Simulation summary

rVV10 predicts that Hf$_{2}$ZrTiS$_{4}$Se$_{4}$ (space group P1) has a highest zone-centre vibration of the computed cell of 302.5 cm⁻¹.